* OH-terminated amorphous SiO2 (4.1 OH nm⁻²), C atom (in C3H10N, which has no bond to the surface; bonded to 3 H and C) of reacted HNEtMe (turned into C3H10N (with H from the slab, with no bond to the surface)), coverage = 0.69/nm2: r²SCAN ΔSCF on r²SCAN+rVV10 geometries (remark: not checked against measurements; one small patch, and a learned potential made the glass; the surface is metastable, as it has a lower form; other products may be lower) core-level C 1s binding-energy shift (relative to C bonded to 3 H and C in gaseous HNEtMe) 0.32 eV, initial-state part of the C 1s shift (relative to C bonded to 3 H and C in gaseous HNEtMe) 1.04 eV, final-state (screening) part of the C 1s shift (relative to C bonded to 3 H and C in gaseous HNEtMe) -0.72 eV
* amorphous InGaZnO4 (cooled at 270 K/ps), In atom (bonded to 5 O and 1 H; to 6 O without the defect; 2.21 Å from the defect) at an O vacancy holding one H (charge -1; as H on metal; the missing O was bonded to 2 In, 1 Ga and 1 Zn; nearest metals Ga at 1.8 Å, Zn at 1.9 Å, In at 2.3 Å, In at 3.5 Å and In at 3.6 Å): r²SCAN (remark: not checked against measurements; a learned potential made the glass; metals trap two of the electrons, and in HSE06 such forms are almost never as stable as charge +1; includes a lasting rearrangement of the glass; without the cell's charged background, about 0.2 eV higher per unit of positive charge; with the core hole its sign may differ) initial-state In 1s binding-energy shift (relative to its element's mean in the defect-free film) 0.25 eV, initial-state In 1s binding-energy shift (relative to the same atom without the defect) 0.16 eV
* B- and P-doped silica glass with B:P:Si = 3:2:14 (simulated as Si28B6P4O75), reaction B-O + NH3 → B-NH2 + H-O of one molecule with one B-O bond, one site chosen for a low-lying TS, bond length 1.38 Å, attacked B neighbors: 3 O, leaving O neighbors: 1 B + 1 P, B–O–P angle: 140°: r²SCAN+rVV10 (remark: barely checked against measurements; the glass is a bond-switching model; other bonds change too; probably about 0.2 eV too low, to judge by coupled cluster on molecules) transition-state energy (relative to the free gas and the empty glass) 0.05 eV, activation barrier (from the molecule's lowest state beside the bond) 1.01 eV
* In-Ga-Zn oxide (amorphous, 2:3:1 metal atomic ratio), In atom (bonded to 5 O at 2.07 to 2.29 Å), non-defective cell, melt-quench realization 1: r²SCAN (remark: such values missed their lab check, which had only other elements; a learned potential made the glass) quadrupole coupling C_Q of ¹¹⁵In -127 MHz, field-gradient asymmetry η 0.54
* amorphous indium-gallium oxide (1:2 In:Ga), Ga atom (bonded to 4 O; 3.80 Å from the defect) at an O vacancy (charge 0; the missing O was bonded to 1 In and 2 Ga; nearest metals Ga at 1.6 Å, Ga at 1.8 Å, In at 2.2 Å, Ga at 3.2 Å and Ga at 3.5 Å): HSE06 on r²SCAN geometries (remark: such values missed their lab check; a learned potential made the glass) quadrupole coupling C_Q of ⁷¹Ga 19.2 MHz
* La3Te4 in I-43d, r2SCAN-relaxed structure: GGA-PBEsol (remark: without dispersion, so weakly bound layers or chains may lie too far apart) ballistic conductance per area (across the (001) plane) 0.243 ×10¹⁵ S/m², ballistic conductance per area (across the (110) plane) 0.251 ×10¹⁵ S/m², ballistic conductance per area (across the (111) plane) 0.262 ×10¹⁵ S/m²
* reaction RuCl3(OH)(g) + e⁻ → RuCl2(OH)⁺(g) + Cl⁻(g) + e⁻: CCSD(T)//ωB97X-D3(BJ) (remark: not checked against measurements; some of this molecule's thresholds have a large triples correction) thermochemical threshold energy at 0 K 8.13 eV
* o-HfO2 in Pca21, O-site vacancy adjacent to a C-for-O substitution, charge -1, spin 1/2, on the O site with 3 Hf at a mean 2.10 Å and the O site with 4 Hf at a mean 2.18 Å, about C1 symmetry, nucleus: O with 3 Hf at 2.03 to 2.15 Å, 3.24 Å from the atom with the most spin: HSE (remark: this charge is never the stable one; the electron may be partly the host's own) net p spin on the atom (in its PAW sphere) 0.016 electrons
* a-Si:H supercell of composition H12Si108 (hydrogen atomic fraction 10%), reaction Si-Si + HF → Si-F + H-Si of one molecule with one Si-Si bond, arithmetic mean across 2 typical bonds: rev-vdW-DF2 on r²SCAN+rVV10 geometries (remark: barely checked against measurements; a learned potential made the glass; probably about 0.2 eV too low, to judge by coupled cluster on molecules; many such bonds gave no path) activation barrier (from the molecule's lowest state beside the bond) 0.53 eV
* gas-phase dissociative ionization e⁻ + MnCp(OH) → MnCp + OH⁺ + 2 e⁻: ωB97M-V//ωB97X-D3(BJ) (remark: not checked against measurements) thermochemical threshold energy at 0 K 17.23 eV
* RhAl in Pm-3m, isolated [111] wire in vacuum, 0.96 nm in diameter,, wire stoichiometry Al14Rh14, 28 atoms in the 1D unit cell, temperature 300 K, axial current flow: r²SCAN (remark: not checked against measurements) ballistic conductance (Fermi level shifted by -0.2 eV) 2.40 G₀, ballistic conductance (Fermi level shifted by -0.1 eV) 3.89 G₀, ballistic conductance (Fermi level shifted by +0.1 eV) 3.12 G₀, ballistic conductance (Fermi level shifted by +0.2 eV) 3.88 G₀
* amorphous Al2O3/bixbyite In2O3(001) interface with one nearby In atom replaced by Ti, 3.7 Å past interface 1 into the bixbyite In2O3: TASK (remark: one site in one model; shallow levels aren't counted) stable charge across the gap of bixbyite In2O3 1 e
* NiSi in Pnma, interstitial S diffusion, S on the Ni site with that atom kicked out in the ground state, along the fastest diffusion direction, [010], H2S and H2 at 1 bar each, assuming a dilute solution and no compound formation: r²SCAN+rVV10 + harmonic transition-state theory on rescaled r²SCAN geometries and vibrations (remark: not checked against measurements; the small cell strains the saddle, raising its energy; the barrier within one plane is at rougher settings; one saddle of the network is mostly a move of host atoms, with an assumed prefactor; an unconverged hop may be higher; a lower path may have been missed) log10 of the permeability in atoms/(m s) (100 °C) -48.8, log10 of the permeability in atoms/(m s) (400 °C) -18.5, log10 of the permeability in atoms/(m s) (800 °C) -4.3
* Si0.5Ge0.5(100)(2×1) with one F per dimer atom, etch step (*Ge)(*GeF)(*Si)SiF + HF(g) → (*Ge)(*Si)SiF2 + *GeHF (HF breaking the Si-Ge dimer bond), four-coordinate silicon site, initial bond distances 1.59 Å to fluorine, 2.36 Å to silicon, 2.39 and 2.47 Å to germanium, 1.22 nm² cell: RPBE//r²SCAN+rVV10 (remark: r2SCAN+rVV10 missed its lab check on barriers; one random arrangement of the alloy) activation barrier (from the adsorbed state) 1.28 eV, transition-state energy (relative to the separated reactants) 1.22 eV, reverse barrier 2.19 eV
* isolated neutral Ca–I atom pair, lowest-energy electronic state found: scalar-relativistic r²SCAN highest occupied orbital energy (0.6 Å apart) -3.28 eV, highest occupied orbital energy (0.7 Å apart) -3.55 eV, highest occupied orbital energy (0.8 Å apart) -4.77 eV, highest occupied orbital energy (0.9 Å apart) -3.94 eV, highest occupied orbital energy (1 Å apart) -2.74 eV, highest occupied orbital energy (1.1 Å apart) -3.30 eV
* aqueous cleavage of the B-O bond of B(OH)2-OPO(OH)2 (a cluster model of borophosphosilicate glass) by HF, associative pathway, 3 additional explicit waters, etchant concentration 1 mol/L: ωB97M-V/SMD//B3LYP-D4 (remark: this method missed its lab check) gas-phase electronic part of the Gibbs energy barrier at 25 °C 45.6 kJ/mol, continuum solvation part of the Gibbs energy barrier at 25 °C -17.8 kJ/mol, zero-point part of the Gibbs energy barrier at 25 °C -1.3 kJ/mol, thermal enthalpy part of the Gibbs energy barrier at 25 °C -3.6 kJ/mol, entropic (-TΔS) part of the Gibbs energy barrier at 25 °C 8.0 kJ/mol